| Compound | Space group | System | Theory | Remark | Result |
|---|---|---|---|---|---|
| Lu2SbPO8 | P-42m | - | DFT (r2SCAN) | doubtful: two programs disagree under PBEsol | Sb–neighbour distance averaged over the 4 closest atoms 1.891 Å |
| tetragonal aluminium monoxycarbide (Al2CO) | I-42d, no. 122 | (110) facet, 6.2 Å thick film | DFT (LDA) | - | calculated lowest direct band-gap energy E_dir 1.926 eV |
| Ge2Si5C | Amm2 | N substituting for C, 1 in 4 | hybrid DFT (HSE06) | - | ΔE_sub -0.80 eV |
| monoclinic CrIrNi | P2_1/m, no. 11 | - | hybrid DFT (HSE06) | doubtful: it includes the strain energy of another functional's geometry | formation enthalpy 0.33 eV per atom |
| monoclinic Hf3S4Te2 | C2/m, no. 12 | - | rev-vdW-DF2 | - | density of states within about 0.2 eV of the Fermi energy 0.151 states/eV per atom |
| rhombohedral Mo2AlC (11-20) surface | R3m, no. 160 | 7.5 Å thick film | hybrid DFT (HSE06) | - | calculated band gap 0.00 eV |
| hexagonal TaIrCo (10-10) surface | P6_3/mmc, no. 194 | 14.6 Å thick film | N12 | - | vacuum work function 3.54 eV |
| orthorhombic MgNiIn (010) surface | Pnma, no. 62 | 6.4 Å thick film | HSE03 | doubtful: it includes the strain energy of another functional's geometry | surface energy per unit area 1.00 J/m² |
| monoclinic Al3B5N5P3 | Cm, no. 8 | 2D sheet, 1-layer slab | r²SCAN+D3(BJ) | - | directionally averaged hole effective mass (harmonic mean) 0.308 mₑ |
| hexagonal W5Mo2C7 | P-6m2, no. 187 | Zr atom occupying a W lattice site (ZrW) (site 1 of 3), Zr doping level: 20% | DFT (LDA) | - | density of states within about 0.4 eV of the Fermi energy 0.306 states/eV per atom |
| hexagonal BaSrO2 | P-6m2, no. 187 | N atom occupying an O lattice site (NO), 1 out of 18 | HSE06@PBE | - | calculated largest E_g near the Fermi energy 2.168 eV; calculated E_LUMO − E_HOMO 2.168 eV; total spin moment per cell 1 Bohr magnetons; largest atomic spin magnetic moment 0.263 Bohr magnetons |
| V12Mo2SiGe | Fm-3 | - | DFT-PBEsol | - | formation enthalpy -0.22 eV per atom |